Calculations on a surface Ni atom (bonded to 4 Si, and to Se of the adsorbate; 0.1 Å above the adsorbate-free surface's top heavy atom) beside reacted H2Se (split into Se (on Ni and Si) and 2 × H (on Si)) on bare NiSi(010), in the setting Pnma, whose b is the shortest axis (coverage 0.89 per nm²) with PBEsol ΔSCF on r2SCAN+rVV10 geometries (remark: its lab check passed, but had no case like this; the thin slab distorts; the surface is metastable, as it has a lower form; its calibration, in a metal, may not carry over; other products may be lower) yield a Ni 2p3/2 binding energy (referenced to the Fermi level, calibrated to one measured line) of 852.96 eV.